Simulation summary

La4Pt3Ni [Pmm2], Au substituting for Ni, 1 in 4 / r2SCAN+rVV10 / ΔE_sub -1.26 eV
thortveitite-type scandium pyrosilicate / vdW-DF-cx / computed widest band gap in the vicinity of the Fermi level 4.336 eV / computed energy of the lowest unoccupied state relative to the highest occupied state 4.336 eV
tetragonal Al2CoRu [No. 99], Au_Co (site 3 of 3), 1 out of 12 / DFT-LDA (remark: doubtful: it includes the strain energy of another functional's geometry) / ΔE_sub 0.43 eV
TaNbN2 [P321], neutral N vacancy (next to 3 Nb and 2 Ta), 36-atom cell, from the pure elements / r2SCAN meta-GGA / defect formation enthalpy ΔHf 3.56 eV
rhombohedral BiInSe2 [No. 166] / PET-OMat-S (machine-learned potential) / ΔHf -0.39 eV atom⁻¹
orthorhombic Au6La5Sr(010) slab [No. 65], 7.9-Å-thick slab / DFT (PBEsol) / vacuum work function 2.95 eV
rhombohedral PbCdO3(10-11) slab [No. 148], 9.3-Å-thick slab / HSE06 hybrid DFT / computed electronic band gap 1.54 eV
rhombohedral ScLaB2O6 [No. 148], Ba_La, 1 out of 4 / r2SCAN-L / computed widest band gap in the vicinity of the Fermi level 4.578 eV / computed energy of the lowest unoccupied state relative to the highest occupied state 0.000 eV
orthorhombic CaBaSi(010) slab [No. 62], 12.5-Å-thick slab / HSE06 hybrid DFT / computed lowest direct bandgap 0.647 eV
trigonal In2Hf6N(0001) slab [No. 164], 10.2-Å-thick slab / PET-OMAD-S (machine-learned potential) / surface formation energy 1.73 J m-2
cubic Co4FeTi [No. 216], Au_Co, 1 out of 16 / r2SCAN meta-GGA (remark: doubtful) / density of electronic states g(E) within roughly 0.4 eV on either side of the Fermi level 0.991 states/eV per atom / spin polarization ratio near the Fermi energy -55.68 % / net spin magnetic moment per cell 32.67 Bohr magnetons / maximum local spin moment 3.146 Bohr magnetons
tetragonal Ag2Pd5Te [No. 107] / r2SCAN meta-GGA / length of lattice vector a 6.746 Å / lattice constant c 5.824 Å
triclinic ordered In0.5Al0.5Se(100) slab [No. 2], 14.8-Å-thick slab / HISS / valence band maximum below the vacuum level 5.31 eV
Al4CoTi, (010)-oriented slab, approximately 10 Å thick, indexed in the ordered unit cell, with Si on the outermost Al sites / r2SCAN meta-GGA / computed electronic band gap 0.00 eV
wurtzstannite CZGeS, Te_S (site 2 of 3), 1 out of 16 / HSE06 hybrid DFT / length of lattice vector a 7.510 Å / length of lattice vector b 6.586 Å / lattice constant c 6.274 Å / average distance from the dopant site to its 4 nearest neighbors 2.540 Å / per-atom volume change ΔV/V0 2.440 %
orthorhombic ordered RbI0.25Cl1.75 [No. 38] / HSE06 hybrid DFT / V/N 40.1 Å³/atom